Computed values

1. diffusion of Ru along the fcc Ir Σ5 (210)[001] symmetric tilt GB: r2SCAN (remark: this method missed its lab check) energy of the substitutional Ru above the most stable state of Ru there 0.00 eV, energy of the pair of substitutional Ru and a vacancy on Ir sites above the most stable state of Ru there 1.36 eV, energy of the Ru interstitial or interstitialcy above the most stable state of Ru there 1.96 eV